{"formula": "product complex in the Ti(CH3)Cl2 + SiH3Cl abstraction channel of the gas-phase Ti(CH3)Cl3 + SiH3 reaction", "case": "spin-1/2 state", "xc": "PW6B95-D3(BJ)//ωB97X-D3(BJ)", "remark": "not checked against measurements", "ΔH(298 K) relative to separated reactants [kJ/mol]": -94.2}
{"formula": "amorphous indium gallium zinc oxide with an atomic ratio of In:Ga:Zn = 1:1:4", "case": "In atom (bonded to 4 O; to 5 O without the defect; 2.54 Å from the defect) at an O vacancy holding one H (charge +1; as H on metal; the missing O was bonded to 1 In, 1 Ga and 2 Zn; nearest metals Ga at 1.8 Å, Zn at 2.0 Å, In at 2.5 Å, Zn at 2.6 Å and Ga at 3.2 Å)", "xc": "HSE06 on r2SCAN geometries", "remark": "such values missed their lab check, which had only other elements; a learned potential made the glass", "indium-115 quadrupolar coupling C_Q [MHz]": 279}
{"formula": "A-type La2O3", "case": "yttrium-yttrium pair (YLa–YLa), charge +1, spin 1/2, about Cs symmetry, nucleus: La with 7 O at 2.35 to 2.74 Å, 4.76 Å from the atom with the most spin", "xc": "r2SCAN on HSE06 geometries", "remark": "the isotropic part lacks core polarization", "¹³⁹La Fermi contact hyperfine coupling [MHz]": 8.51, "axial component T of the ¹³⁹La A-tensor (A∥ = a_iso + 2T) [MHz]": 5.48}
{"formula": "decomposition of SiH3Cl* to SiH2Cl* + H* on Co/Si-terminated CoSi(100) preloaded with 1.9 (Cp)/nm²", "case": "surface cell area 1.56 nm²", "xc": "RPBE//rev-vdW-DF2", "remark": "not checked against measurements; it may split as it lands", "ΔE_rxn (species adsorbed separately) [eV]": -0.13}
{"formula": "Co_Al at the Σ5(210)[001] STGB in RuAl (CsCl structure)", "case": "solute coverage 0.84 atoms/nm²", "xc": "PBEsol + Landauer transport", "remark": "the same calculation in r2SCAN missed its lab check on pure metals' clean boundaries; what a magnetic solute adds depends strongly on the functional; the functionals differ on the solute's moment; may not be converged", "specific resistance for spin-up electrons [fΩ m²]": 3.55, "RA_↓ [fΩ m²]": 3.45}
{"formula": "H/4H-SiC(0001) at a coverage of one H on every surface Si site", "case": "etch step (*C)3Si• + Cl2(g) → (*C)3SiCl + Cl(g) (the dangling bond taking Cl from Cl2), 0.98 nm² surface cell", "xc": "r2SCAN+rVV10", "remark": "on the hexagonally stacked one of this polytype's two terraces", "theoretical E_g of the thin slab before reaction, surface states included [eV]": 1.74, "theoretical gap between the highest occupied and lowest unoccupied levels of the thin slab, surface states included, after the step and loss of any gaseous product [eV]": 2.82}
{"formula": "intermediate in the aqueous cleavage of the Hf-O bond of Hf(OH)3-OY(OH)2(H2O) (a cluster model of doped or mixed HfO2) by HF", "case": "3 further explicit waters, etchant at 1 mol/L, a path on which the metal first binds the new group; at this point: with the bond whole and a new group other than water on the metal", "xc": "ωB97M-V/SMD//B3LYP-D4", "remark": "a structure keeps a stray imaginary mode", "WBI(Hf–O_leaving)": 0.51}
{"formula": "α-cristobalite SiO2(101) with 4.9 single silanols per nm²", "case": "band of the O-H stretch of OH bonded to Si (one mode per cell) at the reacting site before the step O-SiMe3* + HfCl4 → O-HfCl3* + SiMe3Cl (earlier: SiMe3(NMe2) binds at O-H and loses NMe2 as HNMe2), 1.6 nm² cell", "xc": "rev-vdW-DF2", "remark": "not checked against measurements", "infrared intensity I_⊥ (per cell, field perpendicular to the surface plane) [km/mol]": 30}
{"formula": "6-layer stack of BN in Ab Bc Ca Ab Bc Ca stacking", "case": "sites labeled bottom to top, uppercase for anions and lowercase for cations", "xc": "rev-vdW-DF2", "remark": "not checked against measurements; this method probably binds layers somewhat too strongly", "areal binding energy per interlayer interface [meV Å⁻²]": 21.41}
{"formula": "Si", "sg": "Fd-3m, cubic", "case": "Ar interstitial at the Lomer dislocation, Burgers vector 1/2⟨110⟩, line along ⟨110⟩, glide plane (001), core structure: 5/7 ring, one defect per 15.4 Å of line", "xc": "r²SCAN", "remark": "this method missed its lab check; the crystal between the cell's cores is strongly sheared", "segregation energy to the dislocation for charge state 0, sign chosen so that positive means attraction [eV]": 3.90}
{"formula": "rutile F2Mg", "sg": "P42/mnm, tetragonal", "case": "magnesium-site niobium (NbMg), using elemental reference phases for the atomic chemical potentials", "xc": "HSE", "remark": "a hybrid suits this metal reservoir poorly; not checked against measurements", "defect formation energy at mid-gap [eV]": 3.17, "lowest-formation-energy charge state at midgap [e]": 1, "ΔE_f(q = +3) with the Fermi energy at the VBM [eV]": -7.76, "ΔE_f(q = +2) with the Fermi energy at the VBM [eV]": -5.72, "ΔE_f(q = +1) with the Fermi energy at the VBM [eV]": -1.57, "ΔE_f(q = 0) with the Fermi energy at the VBM [eV]": 5.00}
{"formula": "extra Ag atom in amorphous phosphosilicate with eight Si per P", "case": "in charge state 0, mean value across supercells", "xc": "r²SCAN", "remark": "the glass is a bond-switching model", "Bader charge of Ag at the transition state of migration [e]": 0.26, "net spin moment at the transition state of migration [Bohr magnetons]": 1, "nearest-neighbour distance of Ag at the migration saddle point [Å]": 2.39, "distortion energy of the amorphous matrix at the saddle point for migration [eV]": 0.65}